Relaxed structures from a DFT study of these cases:
- dicarbonyl(cyclopentadienyl)cobalt adsorbed on a full inhibitor layer of acetylacetone (enol) (bound by Hacac → C5H7O2* + ½ H2; 2.7 per nm²) on bare Cu(111)
- the reaction CoCp(CO)2 → Co(C5H5)(CO)* + CO* (CoCp(CO)2 = dicarbonyl(cyclopentadienyl)cobalt) at a full inhibitor layer of acetylacetone (enol) (bound by Hacac → C5H7O2* + ½ H2; 2.7 per nm²) on bare Cu(111)
- the reaction [C5H7O2]* + CoCp(CO)2 → [C5H7O2]Co(C5H5)(CO)* + CO (CoCp(CO)2 = dicarbonyl(cyclopentadienyl)cobalt) at a full inhibitor layer of acetylacetone (enol) (bound by Hacac → C5H7O2* + ½ H2; 2.7 per nm²) on bare Cu(111)
- dicarbonyl(cyclopentadienyl)cobalt adsorbed on a full inhibitor layer of acetylacetone (enol) (bound by Hacac → C5H7O2* + ½ H2; 2.7 per nm²), less one molecule per cell, on bare Cu(111)
- the reaction CoCp(CO)2 → Co(C5H5)(CO)* + CO* (CoCp(CO)2 = dicarbonyl(cyclopentadienyl)cobalt) at a full inhibitor layer of acetylacetone (enol) (bound by Hacac → C5H7O2* + ½ H2; 2.7 per nm²), less one molecule per cell, on bare Cu(111)

They can include metastable forms and reference structures, such as a clean host or a free molecule. Learned potentials proposed many of the starting structures, and made any amorphous part.

A slab (C22CoCu108H26O8), relaxed in r2SCAN+rVV10 with the first 54 atoms held:
165
Lattice="13.0813 0 0 -6.5407 11.3288 0 0 0 25" pbc="T T F"
Cu 2.907 0 6
Cu 7.267 0 6
Cu 11.628 0 6
Cu 0.727 1.259 6
Cu 5.087 1.259 6
Cu 9.448 1.259 6
Cu -1.454 2.518 6
Cu 2.907 2.518 6
Cu 7.267 2.518 6
Cu 0.727 3.776 6
Cu 5.087 3.776 6
Cu 9.448 3.776 6
Cu -1.454 5.035 6
Cu 2.907 5.035 6
Cu 7.267 5.035 6
Cu -3.634 6.294 6
Cu 0.727 6.294 6
Cu 5.087 6.294 6
Cu -1.454 7.553 6
Cu 2.907 7.553 6
Cu 7.267 7.553 6
Cu -3.634 8.811 6
Cu 0.727 8.811 6
Cu 5.087 8.811 6
Cu -5.814 10.07 6
Cu -1.453 10.07 6
Cu 2.907 10.07 6
Cu 1.454 0 8.056
Cu 5.814 0 8.056
Cu 10.174 0 8.056
Cu -0.727 1.259 8.056
Cu 3.634 1.259 8.056
Cu 7.994 1.259 8.056
Cu 1.454 2.518 8.056
Cu 5.814 2.518 8.056
Cu 10.174 2.518 8.056
Cu -0.727 3.776 8.056
Cu 3.634 3.776 8.056
Cu 7.994 3.776 8.056
Cu -2.907 5.035 8.056
Cu 1.454 5.035 8.056
Cu 5.814 5.035 8.056
Cu -0.727 6.294 8.056
Cu 3.634 6.294 8.056
Cu 7.994 6.294 8.056
Cu -2.907 7.553 8.056
Cu 1.454 7.553 8.056
Cu 5.814 7.553 8.056
Cu -5.087 8.811 8.056
Cu -0.727 8.811 8.056
Cu 3.634 8.811 8.056
Cu -2.907 10.07 8.056
Cu 1.454 10.07 8.056
Cu 5.814 10.07 8.056
Cu 13.07 0.003 10.077
Cu 6.526 1.243 10.07
Cu 2.162 1.257 10.081
Cu 10.888 1.259 10.114
Cu -0.022 2.512 10.12
Cu 4.368 2.515 10.099
Cu 8.711 2.504 10.102
Cu 2.167 3.76 10.089
Cu 6.533 3.776 10.119
Cu 10.897 3.753 10.107
Cu 0.026 5.038 10.111
Cu 4.362 5.012 10.095
Cu 8.706 5.025 10.105
Cu -2.194 6.284 10.075
Cu 2.171 6.294 10.128
Cu 6.557 6.29 10.126
Cu 0.017 7.528 10.106
Cu 4.329 7.542 10.096
Cu -2.197 8.805 10.133
Cu 2.172 8.783 10.113
Cu 6.537 8.789 10.082
Cu -4.358 10.037 10.105
Cu -0.021 10.033 10.12
Cu 4.344 10.056 10.066
Cu -2.184 11.304 10.089
Cu 2.177 11.32 10.099
Cu -4.36 7.55 10.152
Cu 2.885 0.021 12.078
Cu 0.742 1.217 12.139
Cu 5.075 1.221 12.109
Cu 7.245 2.433 12.084
Cu 2.919 2.489 12.108
Cu 9.428 3.742 12.096
Cu 0.773 3.785 12.14
Cu -1.426 5.026 12.056
Cu 2.917 4.99 12.104
Cu -3.555 6.282 12.124
Cu 5.07 6.298 12.072
Cu -1.427 7.524 12.079
Cu 5.069 8.823 12.09
Cu 2.903 10.042 12.108
Cu 7.24 10.097 12.069
Cu 0.705 11.305 12.096
Cu 5.074 11.269 12.08
Cu 9.402 1.181 12.183
Cu 11.62 2.496 12.182
Cu 5.042 3.719 12.195
Cu 7.245 5.032 12.164
Cu 7.206 7.571 12.181
Cu -3.633 8.809 12.235
Cu 0.741 8.784 12.17
Cu -1.46 10.072 12.199
Cu 0.703 6.269 12.31
Cu 2.941 7.528 12.263
O 8.821 5.201 13.723
O 10.242 2.22 13.838
O -0.047 2.441 13.764
O 6.32 4.076 13.837
O 8.124 8.127 13.929
O -2.525 9.492 14.029
C 3.224 6.787 14.113
C 0.663 5.977 14.278
H 0.233 10.181 14.337
Co 1.603 7.547 14.432
O 4.135 6.298 14.686
H 5.73 9.085 14.717
H 4.454 0.632 14.857
C 7.821 8.866 14.929
H 2.878 10.121 14.858
C -0.144 2.149 15.008
O 0.14 5.192 14.981
C 8.672 5.359 14.99
C 0.743 9.467 14.97
C -3.089 10.101 15.003
C 10.453 1.921 15.064
C 6.44 4.259 15.092
H 1.839 1.45 15.211
H -3.057 6.968 15.196
H 8.51 1.081 15.292
C 2.131 9.457 15.273
H 4.405 3.74 15.44
C 6.438 8.72 15.478
C -4.373 9.8 15.483
H -2.383 5.396 15.612
H 6.212 7.661 15.625
H -0.911 8.127 15.621
C -2.314 11.219 15.636
C 11.724 1.879 15.651
C 7.541 4.912 15.676
C -3.277 6.023 15.703
C 0.132 8.398 15.679
C 1.147 2.098 15.758
H 1.584 3.101 15.765
C 9.234 1.638 15.891
C 5.361 3.689 15.961
H -1.356 10.845 16.006
H 5.589 2.632 16.139
H 8.764 2.593 16.149
C 2.373 8.39 16.187
H -4.731 10.375 16.328
C 1.144 7.735 16.442
H 6.288 9.278 16.402
H 3.687 0.371 16.451
H 3.337 8.103 16.579
H 11.771 1.627 16.703
H 7.519 5.057 16.749
H 9.463 1.098 16.808
H 1.029 1.744 16.781
H -3.489 6.207 16.756
H 5.297 4.193 16.925
H 0.998 6.871 17.07

A slab (C22CoCu108H26O8), relaxed in r2SCAN+rVV10 with the first 54 atoms held:
165
Lattice="13.0813 0 0 -6.5407 11.3288 0 0 0 25" pbc="T T F"
Cu 2.907 0 6
Cu 7.267 0 6
Cu 11.628 0 6
Cu 0.727 1.259 6
Cu 5.087 1.259 6
Cu 9.448 1.259 6
Cu -1.454 2.518 6
Cu 2.907 2.518 6
Cu 7.267 2.518 6
Cu 0.727 3.776 6
Cu 5.087 3.776 6
Cu 9.448 3.776 6
Cu -1.454 5.035 6
Cu 2.907 5.035 6
Cu 7.267 5.035 6
Cu -3.634 6.294 6
Cu 0.727 6.294 6
Cu 5.087 6.294 6
Cu -1.454 7.553 6
Cu 2.907 7.553 6
Cu 7.267 7.553 6
Cu -3.634 8.811 6
Cu 0.727 8.811 6
Cu 5.087 8.811 6
Cu -5.814 10.07 6
Cu -1.453 10.07 6
Cu 2.907 10.07 6
Cu 1.454 0 8.056
Cu 5.814 0 8.056
Cu 10.174 0 8.056
Cu -0.727 1.259 8.056
Cu 3.634 1.259 8.056
Cu 7.994 1.259 8.056
Cu 1.454 2.518 8.056
Cu 5.814 2.518 8.056
Cu 10.174 2.518 8.056
Cu -0.727 3.776 8.056
Cu 3.634 3.776 8.056
Cu 7.994 3.776 8.056
Cu -2.907 5.035 8.056
Cu 1.454 5.035 8.056
Cu 5.814 5.035 8.056
Cu -0.727 6.294 8.056
Cu 3.634 6.294 8.056
Cu 7.994 6.294 8.056
Cu -2.907 7.553 8.056
Cu 1.454 7.553 8.056
Cu 5.814 7.553 8.056
Cu -5.087 8.811 8.056
Cu -0.727 8.811 8.056
Cu 3.634 8.811 8.056
Cu -2.907 10.07 8.056
Cu 1.454 10.07 8.056
Cu 5.814 10.07 8.056
Cu 13.059 0.005 10.09
Cu 6.527 1.247 10.073
Cu 10.882 1.243 10.126
Cu 2.154 1.253 10.092
Cu -0.012 2.502 10.092
Cu 4.362 2.513 10.101
Cu 8.719 2.494 10.122
Cu 2.177 3.765 10.07
Cu 6.533 3.776 10.117
Cu 10.896 3.759 10.1
Cu 0.016 5.05 10.096
Cu 4.361 5.011 10.095
Cu 8.703 5.023 10.103
Cu -2.195 6.283 10.08
Cu 2.166 6.292 10.129
Cu 6.555 6.288 10.127
Cu 0.015 7.531 10.106
Cu 4.326 7.541 10.091
Cu -2.197 8.805 10.134
Cu 2.171 8.783 10.107
Cu 6.537 8.784 10.079
Cu -4.358 10.04 10.101
Cu -0.021 10.031 10.118
Cu 4.355 10.069 10.092
Cu -2.184 11.305 10.088
Cu 2.179 11.324 10.107
Cu -4.358 7.547 10.152
Cu 7.251 10.083 12.047
Cu 2.882 0.021 12.078
Cu 5.069 1.223 12.107
Cu 7.246 2.442 12.088
Cu 2.898 2.498 12.125
Cu -1.461 2.555 12.12
Cu 9.457 3.721 12.113
Cu 0.755 3.778 12.08
Cu -1.423 5.012 12.081
Cu 2.905 4.985 12.1
Cu -3.558 6.273 12.125
Cu 5.063 6.293 12.071
Cu -1.429 7.515 12.078
Cu 5.07 8.808 12.088
Cu 2.891 10.029 12.094
Cu 5.052 11.25 12.149
Cu 0.693 11.302 12.079
Cu 9.429 1.219 12.236
Cu 0.761 1.258 12.166
Cu 5.032 3.715 12.192
Cu 7.248 5.025 12.159
Cu 7.206 7.562 12.182
Cu -3.634 8.801 12.236
Cu 0.734 8.782 12.168
Cu -1.47 10.072 12.198
Cu 0.704 6.263 12.305
Cu 2.935 7.524 12.261
O -0.748 1.303 13.657
O 8.815 5.141 13.705
O 6.287 4.084 13.82
O 8.142 8.078 13.929
O -2.527 9.482 14.029
C 3.226 6.816 14.114
O 9.476 1.211 14.233
C 0.698 5.947 14.284
H 0.124 10.129 14.324
Co 1.583 7.537 14.423
O 4.138 6.34 14.696
H 5.749 9.045 14.712
H 4.359 0.644 14.811
H 2.766 10.166 14.816
C -0.7 1.62 14.917
H 1.102 2.725 14.9
C 7.835 8.805 14.937
O 0.207 5.118 14.956
C 8.683 5.267 14.979
C 0.663 9.433 14.951
C -3.099 10.08 15.005
C 6.424 4.228 15.079
H 1.303 1.014 15.23
H -3.057 6.873 15.236
C 2.055 9.47 15.238
C 9.91 1.498 15.378
C 0.67 1.88 15.447
H 4.363 3.903 15.486
H -2.352 5.287 15.532
C 6.446 8.663 15.474
C -4.367 9.738 15.502
H 6.207 7.605 15.605
H -0.94 8.047 15.634
C -2.367 11.242 15.61
C 11.264 1.722 15.731
C 7.551 4.827 15.667
C -3.247 5.897 15.693
C 0.094 8.352 15.676
C 5.329 3.671 15.936
H 5.428 2.58 15.952
H -1.391 10.921 15.982
H 7.978 2.031 16.1
C 2.338 8.421 16.163
H 3.615 0.39 16.415
C 1.133 7.731 16.437
H 6.294 9.212 16.403
H -4.727 10.296 16.356
C 8.879 1.55 16.478
H 0.677 2.099 16.514
H 3.313 8.171 16.551
H 7.549 4.937 16.744
H 8.614 0.524 16.754
H 11.452 1.983 16.764
H -3.426 6.015 16.761
H 5.37 4.041 16.959
H 1.02 6.869 17.075
H 9.234 2.069 17.368

A slab (C15Cu108H21O6), relaxed in r2SCAN+rVV10 with the first 54 atoms held:
150
Lattice="13.0813 0 0 -6.5407 11.3288 0 0 0 25" pbc="T T F"
Cu 2.907 0 6
Cu 7.267 0 6
Cu 11.628 0 6
Cu 0.727 1.259 6
Cu 5.087 1.259 6
Cu 9.448 1.259 6
Cu -1.454 2.518 6
Cu 2.907 2.518 6
Cu 7.267 2.518 6
Cu 0.727 3.776 6
Cu 5.087 3.776 6
Cu 9.448 3.776 6
Cu -1.454 5.035 6
Cu 2.907 5.035 6
Cu 7.267 5.035 6
Cu -3.634 6.294 6
Cu 0.727 6.294 6
Cu 5.087 6.294 6
Cu -1.454 7.553 6
Cu 2.907 7.553 6
Cu 7.267 7.553 6
Cu -3.634 8.811 6
Cu 0.727 8.811 6
Cu 5.087 8.811 6
Cu -5.814 10.07 6
Cu -1.453 10.07 6
Cu 2.907 10.07 6
Cu 1.454 0 8.056
Cu 5.814 0 8.056
Cu 10.174 0 8.056
Cu -0.727 1.259 8.056
Cu 3.634 1.259 8.056
Cu 7.994 1.259 8.056
Cu 1.454 2.518 8.056
Cu 5.814 2.518 8.056
Cu 10.174 2.518 8.056
Cu -0.727 3.776 8.056
Cu 3.634 3.776 8.056
Cu 7.994 3.776 8.056
Cu -2.907 5.035 8.056
Cu 1.454 5.035 8.056
Cu 5.814 5.035 8.056
Cu -0.727 6.294 8.056
Cu 3.634 6.294 8.056
Cu 7.994 6.294 8.056
Cu -2.907 7.553 8.056
Cu 1.454 7.553 8.056
Cu 5.814 7.553 8.056
Cu -5.087 8.811 8.056
Cu -0.727 8.811 8.056
Cu 3.634 8.811 8.056
Cu -2.907 10.07 8.056
Cu 1.454 10.07 8.056
Cu 5.814 10.07 8.056
Cu 13.061 0.008 10.095
Cu 6.535 1.248 10.094
Cu 10.885 1.247 10.129
Cu 2.157 1.252 10.094
Cu -0.007 2.503 10.099
Cu 4.362 2.51 10.101
Cu 8.716 2.498 10.133
Cu 2.179 3.764 10.082
Cu 6.532 3.769 10.113
Cu 10.895 3.761 10.107
Cu 0.007 5.027 10.073
Cu 4.361 5.008 10.105
Cu 8.7 5.022 10.098
Cu -2.196 6.281 10.082
Cu 2.18 6.28 10.089
Cu 6.544 6.291 10.133
Cu 0.004 7.537 10.079
Cu 4.343 7.54 10.073
Cu -2.197 8.802 10.138
Cu 2.173 8.8 10.08
Cu 6.529 8.787 10.091
Cu -4.361 10.04 10.098
Cu -0.027 10.046 10.114
Cu 4.355 10.071 10.103
Cu -2.183 11.298 10.095
Cu 2.181 11.326 10.113
Cu 8.714 7.544 10.156
Cu 2.882 0.019 12.08
Cu 5.061 1.225 12.106
Cu 2.897 2.509 12.131
Cu 7.239 2.451 12.122
Cu -1.448 2.559 12.128
Cu 9.472 3.726 12.12
Cu 0.759 3.793 12.106
Cu -1.385 5.02 12.102
Cu 2.892 5.025 12.14
Cu 7.232 5.045 12.135
Cu -3.55 6.272 12.119
Cu 0.749 6.277 12.141
Cu 5.027 6.299 12.106
Cu -1.393 7.495 12.089
Cu 2.888 7.528 12.138
Cu 0.735 8.778 12.123
Cu 5.039 8.782 12.115
Cu 2.876 10.011 12.12
Cu 7.243 10.075 12.053
Cu 0.697 11.286 12.118
Cu 9.432 1.219 12.213
Cu 0.765 1.259 12.173
Cu 5.016 3.752 12.189
Cu 7.19 7.561 12.204
Cu -3.642 8.792 12.21
Cu -1.436 10.061 12.228
Cu 5.046 11.236 12.156
O 12.314 1.269 13.657
O 8.847 5.06 13.674
O 6.408 3.864 13.783
O -2.506 9.373 13.92
O 8.145 8.041 13.952
O 9.439 1.16 14.19
H 5.829 9.16 14.801
H 4.504 0.498 14.888
C -0.75 1.573 14.922
H 0.975 2.796 14.948
C 6.453 4.177 15.025
C 8.726 5.17 14.952
C 7.901 8.782 14.964
C -2.968 9.937 14.974
H 1.297 1.096 15.226
H -3.003 6.776 15.23
C 9.859 1.367 15.354
H 4.392 4.491 15.355
C 0.6 1.905 15.468
H -2.309 5.182 15.485
C 6.52 8.717 15.534
C -4.23 9.659 15.515
C 7.579 4.752 15.631
H 6.219 7.673 15.649
C -2.098 10.986 15.593
C 11.206 1.609 15.728
H 4.93 2.864 15.711
C -3.201 5.791 15.666
H -1.082 10.602 15.704
C 5.207 3.917 15.809
H 7.907 1.799 16.091
C 8.819 1.318 16.445
H -4.519 10.207 16.402
H 0.589 2.086 16.541
H 6.423 9.25 16.479
H 4.065 0.013 16.55
H 8.582 0.269 16.645
H 7.539 4.929 16.698
H -3.369 5.886 16.737
H 11.378 1.835 16.773
H 5.302 4.18 16.86
H 9.154 1.782 17.372

A slab (C15Cu108H21O6), relaxed in r2SCAN+rVV10 with the first 54 atoms held:
150
Lattice="13.0813 0 0 -6.5407 11.3288 0 0 0 25" pbc="T T F"
Cu 2.907 0 6
Cu 7.267 0 6
Cu 11.628 0 6
Cu 0.727 1.259 6
Cu 5.087 1.259 6
Cu 9.448 1.259 6
Cu -1.454 2.518 6
Cu 2.907 2.518 6
Cu 7.267 2.518 6
Cu 0.727 3.776 6
Cu 5.087 3.776 6
Cu 9.448 3.776 6
Cu -1.454 5.035 6
Cu 2.907 5.035 6
Cu 7.267 5.035 6
Cu -3.634 6.294 6
Cu 0.727 6.294 6
Cu 5.087 6.294 6
Cu -1.454 7.553 6
Cu 2.907 7.553 6
Cu 7.267 7.553 6
Cu -3.634 8.811 6
Cu 0.727 8.811 6
Cu 5.087 8.811 6
Cu -5.814 10.07 6
Cu -1.453 10.07 6
Cu 2.907 10.07 6
Cu 1.454 0 8.056
Cu 5.814 0 8.056
Cu 10.174 0 8.056
Cu -0.727 1.259 8.056
Cu 3.634 1.259 8.056
Cu 7.994 1.259 8.056
Cu 1.454 2.518 8.056
Cu 5.814 2.518 8.056
Cu 10.174 2.518 8.056
Cu -0.727 3.776 8.056
Cu 3.634 3.776 8.056
Cu 7.994 3.776 8.056
Cu -2.907 5.035 8.056
Cu 1.454 5.035 8.056
Cu 5.814 5.035 8.056
Cu -0.727 6.294 8.056
Cu 3.634 6.294 8.056
Cu 7.994 6.294 8.056
Cu -2.907 7.553 8.056
Cu 1.454 7.553 8.056
Cu 5.814 7.553 8.056
Cu -5.087 8.811 8.056
Cu -0.727 8.811 8.056
Cu 3.634 8.811 8.056
Cu -2.907 10.07 8.056
Cu 1.454 10.07 8.056
Cu 5.814 10.07 8.056
Cu 13.061 0.008 10.094
Cu 6.535 1.248 10.094
Cu 10.885 1.248 10.13
Cu 2.157 1.252 10.094
Cu -0.007 2.504 10.099
Cu 4.362 2.509 10.101
Cu 8.714 2.498 10.132
Cu 2.179 3.764 10.083
Cu 6.532 3.769 10.112
Cu 10.895 3.761 10.106
Cu 0.008 5.027 10.072
Cu 4.361 5.008 10.105
Cu 8.7 5.022 10.097
Cu -2.195 6.282 10.082
Cu 2.181 6.28 10.089
Cu 6.543 6.291 10.132
Cu 0.004 7.537 10.079
Cu 4.343 7.54 10.074
Cu -2.197 8.802 10.138
Cu 2.173 8.8 10.08
Cu 6.529 8.787 10.091
Cu -4.361 10.04 10.099
Cu -0.027 10.046 10.114
Cu 4.355 10.071 10.103
Cu -2.183 11.297 10.095
Cu 2.181 11.326 10.114
Cu 8.714 7.544 10.155
Cu 2.881 0.017 12.082
Cu 5.058 1.222 12.107
Cu 7.236 2.449 12.123
Cu 2.895 2.508 12.132
Cu -1.449 2.565 12.13
Cu 9.473 3.727 12.116
Cu 0.759 3.793 12.108
Cu -1.384 5.022 12.102
Cu 2.892 5.025 12.14
Cu 7.231 5.049 12.135
Cu -3.55 6.274 12.118
Cu 0.749 6.278 12.139
Cu 5.026 6.298 12.107
Cu -1.392 7.496 12.09
Cu 2.887 7.529 12.137
Cu 0.735 8.779 12.123
Cu 5.038 8.782 12.116
Cu 2.876 10.013 12.121
Cu 7.243 10.074 12.054
Cu 0.697 11.284 12.119
Cu 9.431 1.216 12.215
Cu 0.764 1.259 12.17
Cu 5.014 3.751 12.189
Cu 7.188 7.561 12.203
Cu -3.644 8.793 12.209
Cu -1.438 10.06 12.228
Cu 5.045 11.236 12.156
O 12.304 1.267 13.647
O 8.868 5.052 13.671
O 6.445 3.828 13.764
O -2.511 9.347 13.921
O 8.145 8.002 13.955
O 9.419 1.261 14.194
H 5.834 9.132 14.807
H 4.485 0.459 14.903
C -0.744 1.494 14.929
H 1.035 2.636 14.991
C 6.512 4.076 15.021
C 8.76 5.124 14.952
C 7.903 8.735 14.973
C -2.969 9.893 14.986
H 1.278 0.915 15.216
H -2.999 6.749 15.255
C 9.86 1.347 15.364
H 4.451 4.314 15.427
C 0.619 1.748 15.483
H -2.272 5.163 15.47
C 6.518 8.675 15.538
C -4.226 9.602 15.533
C 7.634 4.653 15.631
H 6.206 7.633 15.639
C -2.103 10.945 15.606
C 11.219 1.51 15.743
H 5.043 2.681 15.657
C -3.174 5.752 15.67
H -1.082 10.57 15.707
C 5.294 3.733 15.818
H 7.906 1.708 16.145
H -4.512 10.139 16.428
C 8.834 1.235 16.465
H 6.422 9.198 16.488
H 8.627 0.172 16.629
H 0.616 1.893 16.562
H -2.478 11.294 16.568
H 7.606 4.785 16.705
H -3.336 5.819 16.745
H 11.405 1.652 16.8
H 5.414 3.93 16.882
H 9.173 1.667 17.406

A slab (C22CoCu108H26O8), relaxed in r2SCAN+rVV10 with the first 54 atoms held:
165
Lattice="13.0813 0 0 -6.5407 11.3288 0 0 0 25" pbc="T T F"
Cu 2.907 0 6
Cu 7.267 0 6
Cu 11.628 0 6
Cu 0.727 1.259 6
Cu 5.087 1.259 6
Cu 9.448 1.259 6
Cu -1.454 2.518 6
Cu 2.907 2.518 6
Cu 7.267 2.518 6
Cu 0.727 3.776 6
Cu 5.087 3.776 6
Cu 9.448 3.776 6
Cu -1.454 5.035 6
Cu 2.907 5.035 6
Cu 7.267 5.035 6
Cu -3.634 6.294 6
Cu 0.727 6.294 6
Cu 5.087 6.294 6
Cu -1.454 7.553 6
Cu 2.907 7.553 6
Cu 7.267 7.553 6
Cu -3.634 8.811 6
Cu 0.727 8.811 6
Cu 5.087 8.811 6
Cu -5.814 10.07 6
Cu -1.453 10.07 6
Cu 2.907 10.07 6
Cu 1.454 0 8.056
Cu 5.814 0 8.056
Cu 10.174 0 8.056
Cu -0.727 1.259 8.056
Cu 3.634 1.259 8.056
Cu 7.994 1.259 8.056
Cu 1.454 2.518 8.056
Cu 5.814 2.518 8.056
Cu 10.174 2.518 8.056
Cu -0.727 3.776 8.056
Cu 3.634 3.776 8.056
Cu 7.994 3.776 8.056
Cu -2.907 5.035 8.056
Cu 1.454 5.035 8.056
Cu 5.814 5.035 8.056
Cu -0.727 6.294 8.056
Cu 3.634 6.294 8.056
Cu 7.994 6.294 8.056
Cu -2.907 7.553 8.056
Cu 1.454 7.553 8.056
Cu 5.814 7.553 8.056
Cu -5.087 8.811 8.056
Cu -0.727 8.811 8.056
Cu 3.634 8.811 8.056
Cu -2.907 10.07 8.056
Cu 1.454 10.07 8.056
Cu 5.814 10.07 8.056
Cu 2.16 1.253 10.076
Cu 6.538 1.255 10.097
Cu 10.888 1.253 10.115
Cu -0.024 2.506 10.111
Cu 4.361 2.511 10.079
Cu 8.708 2.511 10.145
Cu 10.887 3.747 10.132
Cu 2.183 3.776 10.112
Cu 6.52 3.765 10.117
Cu 0.013 5.03 10.114
Cu 4.35 5.028 10.051
Cu 8.718 5.021 10.096
Cu -2.181 6.287 10.081
Cu 2.185 6.277 10.12
Cu 6.537 6.29 10.138
Cu 0.012 7.532 10.082
Cu 4.333 7.523 10.118
Cu -2.196 8.803 10.145
Cu 2.162 8.79 10.088
Cu 6.537 8.779 10.087
Cu -4.36 10.033 10.1
Cu -0.029 10.042 10.116
Cu 4.34 10.042 10.07
Cu -2.182 11.302 10.093
Cu 2.174 11.323 10.104
Cu 6.529 11.322 10.072
Cu 8.718 7.543 10.151
Cu 2.879 0.01 12.076
Cu 0.731 1.184 12.119
Cu 5.052 1.24 12.116
Cu 2.916 2.473 12.095
Cu 0.78 3.776 12.122
Cu -1.415 5.025 12.082
Cu 7.24 5.05 12.113
Cu -3.602 6.298 12.107
Cu -1.393 7.538 12.089
Cu 0.72 8.818 12.148
Cu 5.071 8.787 12.099
Cu 2.896 10.033 12.098
Cu 7.24 10.068 12.073
Cu 5.081 11.239 12.073
Cu 0.706 11.304 12.107
Cu 9.412 1.175 12.189
Cu 7.181 2.425 12.173
Cu 11.609 2.469 12.189
Cu 5.02 3.75 12.155
Cu 9.447 3.77 12.155
Cu 2.91 5.039 12.211
Cu 0.746 6.289 12.21
Cu 5.074 6.292 12.186
Cu 7.224 7.548 12.216
Cu 2.895 7.559 12.199
Cu -3.628 8.814 12.226
Cu -1.452 10.094 12.227
C 4.419 5.015 13.579
O 0.117 2.534 13.669
O 7.801 3.636 13.674
O 9.953 5.291 13.828
O 10.484 1.912 13.928
O 8.261 8.081 13.946
O -2.439 9.5 13.999
C 0.477 6.119 14.25
Co 1.337 7.618 14.204
H 3.295 9.791 14.413
H 4.569 0.627 14.84
O 4.429 5.044 14.758
O -0.063 5.232 14.806
H 5.861 8.955 14.781
H 0.686 10.36 14.776
C 0.162 2.265 14.929
C 2.578 9.176 14.944
H 2.227 1.84 15.031
C 7.762 3.755 14.957
C 9.584 5.436 15.043
C 7.959 8.814 14.951
C -2.987 10.102 14.986
C 10.841 1.625 15.116
H -2.44 7.266 15.23
C 1.202 9.494 15.164
H 8.963 0.676 15.448
H 6.945 1.844 15.355
H 5.77 3.146 15.356
H 1.804 3.485 15.477
C 6.593 8.618 15.53
C -4.259 9.783 15.483
C -0.944 1.804 15.633
C 1.493 2.442 15.579
C 8.568 4.663 15.636
H 3.816 7.427 15.596
C 2.869 7.945 15.596
C -2.2 11.213 15.616
C 6.783 2.879 15.668
H 6.414 7.55 15.683
C -2.759 6.442 15.87
C 9.781 1.09 16.034
C 0.64 8.463 15.956
H -1.242 10.826 15.974
C 1.674 7.506 16.223
H -1.861 5.969 16.277
H -0.389 8.393 16.277
H -4.617 10.351 16.332
H 3.814 0.364 16.439
H 6.436 9.168 16.456
H 9.389 1.912 16.641
H 1.49 2.158 16.63
H 10.174 0.33 16.71
H -0.799 1.561 16.678
H 8.407 4.783 16.7
H -3.368 6.817 16.693
H 6.86 2.958 16.752
H 1.553 6.589 16.78
